DFT results

[EAM (force field)] Fe5Ag3PtNi (Pmm2) (remark: doubtful: the cell and its end members may not have kept one structure): mixing enthalpy with respect to Pmmm Fe5Pt4Ni and Pmmm Fe5Ag4Ni = 42.18 meV/atom
[PET-OMat-S (machine-learned potential)] Fe5Ag2Pt2Ni (Pmm2) (remark: doubtful: the cell and its end members may not have kept one structure): mixing enthalpy with respect to Pmmm Fe5Pt4Ni and Pmmm Fe5Ag4Ni = -13.7 meV/atom